reaction Mo(NH3)* → Mo* + NH3* on Mo/N-terminated β-Mo2N(001) / harmonic transition-state theory on RPBE//rev-vdW-DF2 (remark: the program warned about an electronic state) / common logarithm of the rate constant of the back reaction in s⁻¹ per site, at 300 °C and unit coverages 7.2
RuO(CH₂CHCHCH₂)* dissociation into RuO* and CH₂CHCHCH₂* on Ru(101̄5) / harmonic transition-state theory on r2SCAN+rVV10//rev-vdW-DF2 (remark: the same calculation in rev-vdW-DF2 missed its lab check on barriers; the path may not begin at the reactant's pose; no saddle, as the path falls straight to the products) / common logarithm of the rate constant of the back reaction in s⁻¹ per site, at 300 °C and unit coverages 5.1
SiH₄* dissociation to SiH₃* + H* on (CH₃)₃CN/Mo(110) with 1.7 (CH₃)₃CN species/nm², 1.75 nm² cell / harmonic transition-state theory on optB88-vdW//rev-vdW-DF2 (remark: the same calculation in rev-vdW-DF2 missed its lab check on clean surfaces' barriers; an adsorbed state may be short-lived; no saddle was found on the path) / common logarithm of the rate constant of the back reaction in s⁻¹ per site, at 300 °C and unit coverages 9.8
the reaction SiHBr* → SiH* + Br* on Si-terminated hexagonal MoSi2(10-11) / harmonic transition-state theory on RPBE//rev-vdW-DF2 (remark: the surface itself rearranges) / common logarithm of the rate constant of the back reaction in s⁻¹ per site, at 300 °C and unit coverages 5.5
RhH(PF₃)₂* dissociation into RhH(PF₃)* and PF₃* on Rh(111) / harmonic transition-state theory on r2SCAN+rVV10//rev-vdW-DF2 (remark: the same calculation in rev-vdW-DF2 missed its lab check on barriers; a ligand is bound by another atom than usual; the slab's lower magnetic state isn't used) / common logarithm of the rate constant of the back reaction in s⁻¹ per site, at 300 °C and unit coverages 9.3
the reaction SiClF3* → SiClF2* + F* on Si-terminated C54-TiSi2(111) / harmonic transition-state theory on RPBE//rev-vdW-DF2 (remark: DFT didn't follow the whole path) / common logarithm of the rate constant of the back reaction in s⁻¹ per site, at 300 °C and unit coverages 2.6 / base-10 logarithm of the reactive sticking coefficient at 300 °C -14.7